Calculated properties

Be2Zn4S5Se in P3m1 by DFT (r2SCAN) => theoretical E_g 2.54 eV
RhCu3 in P-6m2, hexagonal by HISS+SOC => theoretical E_g 0.00 eV